formula & symmetry & system & functional & remark & result \\
\hline
monoclinic hafnium oxide & P2$_1$/c, #14 & In$_{Hf}$–V$_{O}$ pair, on O bonded to 3 Hf at 2.08 Å on average, magnetization 0 μB per cell at charge +1 and 1 μB per cell at charge 0 & DD-r2SCAN + one-dimensional multiphonon theory with HSE06 coupling & one charge is never the lowest (negative U); near or past the s-wave limit, so it only shows fast capture; such values missed their lab check badly, and real capture can be far faster & electron capture cross section by direct multiphonon emission at 300 K for the defect in charge state +1 6.7e-16 cm² \\
4H-silicon carbide & - & Pt$_{i}$, spin magnetic moments of 0 and 1 μB in charge states 0 and -1, respectively & HISS + one-dimensional multiphonon theory with HSE06 coupling & from an extrapolated curve; such values missed their lab check badly, and real capture can be far faster & electron capture cross section by direct multiphonon emission at 300 K for the defect in charge state 0 1.2e-14 cm² \\